Calculated properties

Compound; System; Method; Lower bound on the imaginary frequency of the transition state [1/cm]
α-cristobalite SiO2(101) with single silanols (one OH per surface Si) at 4.9 per nm²; "reaction O-Hf(C5H5)(NMe2)2* + H2O2 → O-Hf(C5H5)(NMe2)(OOH)* + HNMe2 (co-reactant's ligand exchange; following O-H* + HfCp(NMe2)3 → O-Hf(C5H5)(NMe2)2* + HNMe2; the grafted Hf is bonded to one O of the surface), surface supercell of 1.63 nm²"; r2SCAN+rVV10; 111